a-InGaZnO<sub>4</sub> (cooling rate 270 K/ps), O atom (neighbours Ga at 1.89 Å (which has 3 O), Zn at 2.03 Å (4 O), Ga at 2.10 Å (5 O), In at 2.28 Å (6 O); 2.68 Å from the defect) at an O vacancy (charge +1; the missing O was bonded to 1 In, 1 Ga and 2 Zn; nearest metals Ga at 1.7 Å, In at 2.4 Å, Zn at 2.4 Å, Zn at 2.9 Å and Zn at 3.4 Å) by LAK on r²SCAN geometries (remark: a learned potential made the glass; the structure isn't a minimum in HSE06; this form is never the stable one in HSE06) => l = 0 component of the spin population in the atom's PAW augmentation sphere 0.005 electrons, p-electron spin moment of the atom within its PAW sphere 0.051 electrons